When C5H3ClCuN2O2 [Pc] is calculated with hybrid DFT (HSE06), the theoretical bandgap energy is 3.45 eV. When ErTmW2N6 [C2/c] is calculated with hybrid DFT (HSE06) (remark: 4f levels left out), the theoretical bandgap energy is 3.30 eV. We ran DFT (r2SCAN) on Ti2Co5SiB2 [P4/mbm] and found that its theoretical bandgap energy is 0.00 eV. We ran DFT (r2SCAN) on Pr3TaO7 [Cmcm] (remark: 4f levels left out) and found that its theoretical bandgap energy is 3.94 eV. We ran hybrid DFT (HSE06) on Li3Tb3ZrS8 [R-3m] (remark: 4f levels left out) and found that its theoretical bandgap energy is 2.43 eV. We ran GW (G0W0@r2SCAN) on In2Si2O7 [C2/m] and found that its theoretical bandgap energy is 5.71 eV. We ran DFT (r2SCAN) on Pd2Ag5Ga [Pbam] and found that its theoretical bandgap energy is 0.00 eV. We ran hybrid DFT (HSE06) on CeIrI [P-3m1] and found that its theoretical bandgap energy is 0.00 eV. When KSr2AcTe4 [P2/m] is calculated with hybrid DFT (HSE06), the theoretical bandgap energy is 1.83 eV. When ScPdAs [P-62m] is calculated with hybrid DFT (HSE06), the theoretical bandgap energy is 0.00 eV. We ran hybrid DFT (HSE06) on CaOs2O6 [P-31m] and found that its theoretical bandgap energy is 2.43 eV. When Fr2PtH4 [I4/mmm] is calculated with hybrid DFT (HSE06), the theoretical bandgap energy is 3.20 eV.